Calculated properties

[DFT-r2SCAN] Y2NiRh3As4 (P-4m2): magnetic moment = 0.00 Bohr magnetons per atom